DFT results

According to rev-vdW-DF2, the band of the wag of CH2 bonded to C and N (mixed with the umbrella of CH3 bonded to C; 2 modes per cell) at the reacting site before the step (O)2Hf(NEtMe)2* + H2O → (O)2Hf(NEtMe)(OH)* + HNEtMe (earlier: Hf(NEtMe)4 binds at O-H and loses NEtMe as HNEtMe, then the grafted group loses NEtMe as HNEtMe to another O-H) on amorphous SiO2 slab bearing 4.1 OH per square nanometer of surface (1.5 nm² per periodic cell) (remark: such values missed their lab check in r2SCAN+rVV10; one small patch, and a learned potential made the glass) has a harmonic wavenumber (intensity-weighted mean) of 1333 cm-1.